First-principles data

PET-OMat-S (machine-learned potential) predicts that tetragonal NbAu₄ (I4/m) has an enthalpy of formation of -0.05 eV/atom.
GGA-PBEsol predicts that tetragonal Zn₄HgSeTe₄ (I4mm) has an enthalpy of formation of -0.18 eV/atom.
HSE06 hybrid DFT gives tetragonal Y₃Ru₂Sn (P4/mmm) an enthalpy of formation of -0.58 eV/atom.
r2SCAN meta-GGA gives rhombohedral Zr₂AuZn₃ (R3̄m) an enthalpy of formation of -0.37 eV/atom.
HSE06 hybrid DFT predicts that Rb4HfO4 (I-42m) has an enthalpy of formation of -1.99 eV/atom.
HSE06 hybrid DFT gives tetragonal TaRh (P4/mmm) (remark: doubtful: it includes the strain energy of another functional's geometry) an enthalpy of formation of -0.62 eV/atom.
r2SCAN meta-GGA gives cubic ZrRuCoAl (F4̄3m) an enthalpy of formation of -0.63 eV/atom.
TPSS predicts that trigonal Pd₂BiTe₃ (P3̄m1) (remark: doubtful: it includes the strain energy of another functional's geometry) has an enthalpy of formation of -0.29 eV/atom.
GGA-PBEsol predicts that Zn2Hg2STe3 (P3m1) has an enthalpy of formation of -0.28 eV/atom.
PET-MAD-S 1.6 (machine-learned potential) predicts that cubic In₂Pd₆B (Fm3̄m) has an enthalpy of formation of -0.56 eV/atom.
HSE06 hybrid DFT gives cubic Sc₂Ti₂O₇ (Fd3̄m) an enthalpy of formation of -3.42 eV/atom.
MACE-MPA-0 (machine-learned potential) predicts that rhombohedral CsCdP₃O₆ (R3) has an enthalpy of formation of -1.85 eV/atom.
WC gives LiLuNiSn (F-43m) an enthalpy of formation of -0.61 eV/atom.
SevenNet-l3i5 (machine-learned potential) predicts that trigonal Rb₂LiCrI₆ (P3̄m1) has an enthalpy of formation of -1.13 eV/atom.
MACE-MPA-0 (machine-learned potential) gives tetragonal BaPbTa₂Se₆ (P4/mmm) an enthalpy of formation of -0.77 eV/atom.
DFT-LDA predicts that tetragonal MgTaPdAu (P4mm) (remark: doubtful: it includes the strain energy of another functional's geometry) has an enthalpy of formation of -0.39 eV/atom.